compound; theory; minimum distance across the interface d_min [angstrom]; interfacial dipole [eV]
Fm-3m Ag(110) on F-43m LiZnP(110), fit 2; r2SCAN+rVV10; 2.48; 0.644
film of fcc Co(111) on hexagonal KSnAs(10-10); r2SCAN+rVV10; 2.31; 2.47
film of orthorhombic CuTe(001) on cubic MgSe(100); r2SCAN+rVV10; 3.71; -0.127
I41/amd YSi2(103) on P212121 BaGeO3(001); r2SCAN+rVV10; 2.20; 2.27